Task: estimate the r²SCAN result for the Ta-Ni-Al compound TaNi6Al (space group P6_3/mmc).
Answer: imaginary part of the interband dielectric function at 3 eV 21 and imaginary part of the interband dielectric function at 5 eV 9.4